- IrPd2Bi4 (C2/m, No. 12): DFT-r2SCAN Ir 5d PDOS per atom integrated over occupied states 8.2, band center ε_5d − EF of occupied Ir states -2.69 eV, Pd 4d PDOS per atom integrated over occupied states 9.3, band center ε_4d − EF of occupied Pd states -3.26 eV, Bi 6s PDOS per atom integrated over occupied states 1.8, band center ε_6s − EF of occupied Bi states -11.15 eV
- Ti4RhIr (C2/m): DFT-r2SCAN Ti 3d PDOS per atom integrated over occupied states 2.9, band center ε_3d − EF of occupied Ti states -1.72 eV, Rh 4d PDOS per atom integrated over occupied states 8.3, band center ε_4d − EF of occupied Rh states -3.40 eV, Ir 5d PDOS per atom integrated over occupied states 8.0, band center ε_5d − EF of occupied Ir states -3.70 eV
- Th4AmO10 (I4/mmm, No. 139): DFT-r2SCAN Am 5f PDOS per atom integrated over occupied states 5.9, band center ε_5f − EF of occupied Am states -1.31 eV, O 2p PDOS per atom integrated over occupied states 4.7, band center ε_2p − EF of occupied O states -2.59 eV
- veszelyite (Cu2Zn(PO4)(OH)3·2H2O): r²SCAN+U P 3p PDOS per atom integrated over occupied states 1.1, VBM-referenced center of mass of the occupied P 3p partial DOS -5.29 eV, O 2p PDOS per atom integrated over occupied states 5.1, VBM-referenced center of mass of the occupied O 2p partial DOS -3.43 eV
- YSnBi2 (P4/mmm, No. 123): r²SCAN+rVV10 Y 4d PDOS per atom integrated over occupied states 2.2, band center ε_4d − EF of occupied Y states -2.27 eV, Sn 5s PDOS per atom integrated over occupied states 1.7, band center ε_5s − EF of occupied Sn states -6.99 eV, Sn 5p PDOS per atom integrated over occupied states 2.2, band center ε_5p − EF of occupied Sn states -2.98 eV
- Na2HgIn2Br6 (C2/m): r²SCAN+rVV10 Hg 5d PDOS per atom integrated over occupied states 10, VBM-referenced center of mass of the occupied Hg 5d partial DOS -4.17 eV, In 5s PDOS per atom integrated over occupied states 1.1, VBM-referenced center of mass of the occupied In 5s partial DOS -5.19 eV, In 5p PDOS per atom integrated over occupied states 1.5, Br 4p PDOS per atom integrated over occupied states 5.5
- Sc4RuIn3 (P4/mmm): DFT-r2SCAN In 5p PDOS per atom integrated over occupied states 2.4, band center ε_5p − EF of occupied In states -2.62 eV
- Ba2Pd4Sn3 (Cmce, No. 64): DFT-r2SCAN Ba 5p PDOS per atom integrated over occupied states 5.9, band center ε_5p − EF of occupied Ba states -13.55 eV, Pd 4d PDOS per atom integrated over occupied states 9.4, band center ε_4d − EF of occupied Pd states -2.96 eV, Sn 5s PDOS per atom integrated over occupied states 1.5, band center ε_5s − EF of occupied Sn states -7.32 eV